[DFT (r2SCAN)] Zr2Ni2GaSb (I-42d): elastic modulus c11 = 256 GPa, elastic modulus c12 = 77.3 GPa, elastic modulus c13 = 76.3 GPa, elastic modulus c33 = 252 GPa, elastic modulus c44 = 76.4 GPa, elastic modulus c66 = 77.2 GPa